DFT results

## monoclinic Ni2InGe (space group P21/m, no. 11)
DFT (r2SCAN) results
interband imaginary permittivity ε″ at 0.5 eV: 39
interband imaginary permittivity ε″ at 0.75 eV: 36
interband imaginary permittivity ε″ at 1 eV: 27
interband imaginary permittivity ε″ at 1.25 eV: 20
interband imaginary permittivity ε″ at 1.5 eV: 18
interband imaginary permittivity ε″ at 2 eV: 14

## tetragonal LaScSi (space group I4/mmm, no. 139)
DFT (r2SCAN) results
interband imaginary permittivity ε″ at 0.5 eV: 19
interband imaginary permittivity ε″ at 0.75 eV: 19
interband imaginary permittivity ε″ at 1 eV: 20
interband imaginary permittivity ε″ at 1.25 eV: 19
interband imaginary permittivity ε″ at 1.5 eV: 21
interband imaginary permittivity ε″ at 2 eV: 17

## LaAg3 (space group Cmcm)
DFT (r2SCAN) results
interband imaginary permittivity ε″ at 0.5 eV: 73
interband imaginary permittivity ε″ at 0.75 eV: 49
interband imaginary permittivity ε″ at 1 eV: 34
interband imaginary permittivity ε″ at 1.25 eV: 27
interband imaginary permittivity ε″ at 1.5 eV: 21
interband imaginary permittivity ε″ at 2 eV: 12

## tetragonal TaRhPt2 (space group P4/mmm, no. 123)
DFT (r2SCAN) results
interband imaginary permittivity ε″ at 3 eV: 34
interband imaginary permittivity ε″ at 5 eV: 9.9

## tetragonal Sr2PdCu3Ga4 (space group P-4m2, no. 115)
DFT (r2SCAN) results
interband imaginary permittivity ε″ at 3 eV: 4.7
interband imaginary permittivity ε″ at 5 eV: 6.2

## tetragonal Ba2Au4ZnSi3 (space group P-4m2, no. 115)
DFT (r2SCAN) results
interband imaginary permittivity ε″ at 3 eV: 9.9
interband imaginary permittivity ε″ at 5 eV: 5.9

## orthorhombic CaPt5As2 (space group Immm, no. 71)
DFT (r2SCAN) results
interband imaginary permittivity ε″ at 0.5 eV: 69
interband imaginary permittivity ε″ at 0.75 eV: 45
interband imaginary permittivity ε″ at 1 eV: 29
interband imaginary permittivity ε″ at 1.25 eV: 24
interband imaginary permittivity ε″ at 1.5 eV: 21
interband imaginary permittivity ε″ at 2 eV: 19

## hexagonal Ta2InC (space group P63/mmc, no. 194)
DFT (r2SCAN) results
interband imaginary permittivity ε″ at 0.5 eV: 22
interband imaginary permittivity ε″ at 0.75 eV: 23
interband imaginary permittivity ε″ at 1 eV: 32
interband imaginary permittivity ε″ at 1.25 eV: 31
interband imaginary permittivity ε″ at 1.5 eV: 17
interband imaginary permittivity ε″ at 2 eV: 14

## tetragonal ordered Ba0.75Ca0.25Zn (space group P4/mmm, no. 123)
DFT (r2SCAN) results
interband imaginary permittivity ε″ at 3 eV: 4.0
interband imaginary permittivity ε″ at 5 eV: 2.9

## tetragonal Sr2Cu3AgP4 (space group P-4m2, no. 115)
DFT (r2SCAN) results
interband imaginary permittivity ε″ at 0.5 eV: 44
interband imaginary permittivity ε″ at 0.75 eV: 21
interband imaginary permittivity ε″ at 1 eV: 17
interband imaginary permittivity ε″ at 1.25 eV: 7.7
interband imaginary permittivity ε″ at 1.5 eV: 5.5
interband imaginary permittivity ε″ at 2 eV: 4.1

## monoclinic Pd3InSn2 (space group P21/m, no. 11)
DFT (r2SCAN) results
interband imaginary permittivity ε″ at 3 eV: 11
interband imaginary permittivity ε″ at 5 eV: 7.3

## orthorhombic HfCoAl2 (space group Cmcm, no. 63)
DFT (r2SCAN) results
interband imaginary permittivity ε″ at 3 eV: 11
interband imaginary permittivity ε″ at 5 eV: 9.8